compound & space group & experiment & method & remark & result \\
\hline
Fm-3m Ag(100) on P4/nmm LaOF(001) & - & - & r²SCAN+rVV10 & this method failed a lab check: work of separation & work of separation 0.546 J/m² \\
P63mc MgTe(10-10) on I-42m Zr3GeO8(001) & - & - & r²SCAN+rVV10 with HSE06 band edges & - & valence offset (film less substrate) 3.35 eV; conduction offset (film less substrate) 0.747 eV \\
LaOBr on In2Se3-down & - & - & r²SCAN+rVV10 & - & binding energy 10.4 meV/Å²; spacing 3.53 Å; interface dipole -0.0488 eV \\
film of SrAl$_4$O$_7$ (110) on SnO (001) & - & - & r²SCAN+rVV10 & - & work of separation 0.572 J/m²; shortest distance across 2.17 Å; interface dipole -0.470 eV \\
film of ZnTe (110) on GeSe (001) & - & - & r²SCAN+rVV10 & - & work of separation 0.273 J/m²; shortest distance across 2.48 Å; interface dipole 0.0764 eV \\
film of Ca$_2$ZnN$_2$ (110) on Si (111) & - & - & r²SCAN+rVV10 & - & work of separation 2.53 J/m²; shortest distance across 1.76 Å; interface dipole -1.65 eV \\
film of TiSi$_2$ (010) (Cmcm) on LaPt$_2$ (100) & - & - & r²SCAN+rVV10 & - & work of separation 3.06 J/m²; shortest distance across 2.32 Å; contact potential 0.236 eV \\
MnTiO$_3$ (01$\bar{1}$2) on top of Bi$_2$TeO$_6$ (010) & - & - & r²SCAN+rVV10 with HSE06 band edges & - & valence offset (film less substrate) 0.861 eV; conduction offset (film less substrate) 1.25 eV \\
film of VN (100) on SiC$_2$N$_4$ (100) & - & - & r²SCAN+rVV10 & - & shortest distance across 1.72 Å; interface dipole -3.07 eV \\
film of Ta$_2$B (001) on InGaO$_3$ (11$\bar{2}$0) & - & - & r²SCAN+rVV10 & this method failed a lab check: work of separation & work of separation 3.29 J/m² \\
TiO2-terminated cubic perovskite-structured SrTiO$_3$ (001) covered by W (110) & - & - & r²SCAN+rVV10 with HSE06 band edges & - & electron barrier 0.149 eV \\
Pn-3m Cu2O(111) on P63/mmc MoTe2(0001) & - & - & r²SCAN+rVV10 & - & work of separation 0.692 J/m²; shortest distance across 2.58 Å; interface dipole 0.556 eV \\
GeSe (100) on top of TeO$_2$ (100) & - & - & r²SCAN+rVV10 with HSE06 band edges & - & valence offset (film less substrate) 2.35 eV; conduction offset (film less substrate) -0.439 eV \\
film of MgAg (100) on Ag$_2$SiS$_3$ (001) & - & - & r²SCAN+rVV10 & this method failed a lab check: work of separation & work of separation 1.08 J/m² \\
Nb5Sb4 & I4/m & density 8.17 g/cm³ & DFT-r2SCAN & - & density 8.18 g/cm³; energy above competing phases -24 meV/atom; cohesive energy 5.07 eV/atom; states at Fermi level 0.46 per eV per atom \\
zircon-structured YVO$_4$ (110) covered by Au (111) & - & - & r²SCAN+rVV10 & - & spacing 2.52 Å \\